Simulation summary

Formula & Symmetry & Method & Voigt–Reuss–Hill shear modulus [GPa] & E$_{Hill}$ [GPa] & Highest Γ-point phonon frequency of the simulation cell [cm^-1] & Poisson's ratio ν$_H$ in the Hill approximation & Longitudinal wave speed c$_L$ in a polycrystal [km s⁻¹] & Polycrystalline shear wave velocity [km s⁻¹] \\
\hline
Al1 Ga1 In3 N8 Sc1 Y2 & Cm, monoclinic & PET-OMAD-S (machine-learned potential) & 91.69 & 234.8 & 617.5 & 0.281 & 6.665 & 3.680 \\